Computed values

crystal  space group  functional  result
Ni3Pd4  I4/mmm, no. 139  r²SCAN  magnetic moment 0.58 μB per atom
Sc2GaN3  P3m1  r²SCAN  crystal density 4.89 g/cm³; decomposition energy (negative if stable) 34 meV atom⁻¹; cohesion energy 5.85 eV atom⁻¹; DOS at the Fermi level 0.07 per eV per atom
MgGa2SnO6  P-1, no. 2  r²SCAN  magnetic moment 0.00 μB per atom
NiPd6Se4  P21  r²SCAN  bulk modulus K 110 GPa